According to GGA-PBEsol, O8P2Zn3 in No. 2 has a CBM effective mass of 0.42 mₑ.
According to r²SCAN, Al3GaInP5 in No. 160 has a CBM effective mass of 0.36 mₑ.
At the r²SCAN level, Be2Se5TeZn4 in No. 8 shows a CBM effective mass of 0.16 mₑ.
At the r2SCAN+D3(BJ) level, BrPoRh in No. 12 shows a CBM effective mass of 0.35 mₑ.
At the optB88-vdW level, Hf3PtS8 in No. 10 shows a CBM effective mass of 0.70 mₑ.
At the GGA-PBEsol level, BeNa2Se4Sn in No. 121 shows a CBM effective mass of 0.17 mₑ.
According to GGA-PBEsol, Cl3LiMn in No. 148 (remark: doubtful) has a CBM effective mass of 3.27 mₑ.
According to HSEsol, Cd3Hg2S3Se2 in C2 has a CBM effective mass of 0.09 mₑ.